First-principles data

MgIn2Se4 [Fd-3m] by r²SCAN's bands and phonons, by Fröhlich's formula => Fröhlich coupling constant α of the more strongly coupled carrier (r2SCAN phonons) 1.3